Calculated properties

At the hybrid DFT (HSE06) level, C in place of Si close to the boundary between the SiO$_{2}$ film and the 4H-SiC(1-100) substrate (depth 1.3 Å on the 4H-SiC side of interface 2, 3C+1O coordination) (remark: one site in one model) shows a total spin moment in charge state -2 of 0.00 μ_B, a minimum bond length at the C atom (C–C bond), charge state -2 of 1.594 Å and a net atomic charge on the C atom from IAO population analysis, charge state -2 of -0.24 e.
According to hybrid DFT (HSE06), an In vacancy near the interface of Al2O3 on cation-terminated In0.5Ga0.5As(001) (9.3 Å into the In0.5Ga0.5As from interface 2, the lower cation-terminated (001) face of In0.5Ga0.5As against Al2O3, at a site bonded to 4 As) (remark: one site in one model; the defect moves or rebonds away from this site) has a total spin moment in charge state 0 of 1 μ_B, a nearest As–As spacing across the vacancy for q = 0 of 2.48 Å and a maximum on-site spin moment from Hirshfeld partitioning, on Ga, charge state 0 of 0.21 μ_B.
At the hybrid DFT (HSE06) level, an O vacancy with added H near the interface of monoclinic HfO$_{2}$(001) on amorphous SiO$_{2}$ (m-HfO$_{2}$ side of interface 2, defect-interface separation 0.8 Å) (remark: one site in one model; the passivant doesn't stay bonded at the defect; its depth differs with its charge) shows a total spin moment in charge state +3 of 0.00 μ_B, a d(H–O), shortest bond of the H atom, q = +3 of 0.967 Å and a net atomic charge on the H atom from IAO population analysis, charge state +3 of 0.41 e.
At the hybrid DFT (HSE06) level, N_O-F complex near the a-SiO$_{2}$/a-InGaZnO$_{4}$ interface (at a depth of 1.3 Å in amorphous InGaZnO$_{4}$ from interface 1) (remark: one site in one model; its depth differs with its charge) shows a total spin moment in charge state +1 of 1 μ_B and a maximum on-site spin moment from Hirshfeld partitioning, on N, charge state +1 of 0.53 μ_B.
According to hybrid DFT (HSE06), interstitial O near the interface of SiO2 on Si0.75Ge0.25(110) strained to Si (1.8 Å into the Si0.75Ge0.25 from interface 1, bonded to 2 Si at charge 0, bonded to 2 Si at charge -2) (remark: one site in one model) has a total spin moment in charge state 0 of 0.00 μ_B, a d(O–Si), shortest bond of the O atom, q = 0 of 1.605 Å and a net atomic charge on the O atom from IAO population analysis, charge state 0 of -0.92 e.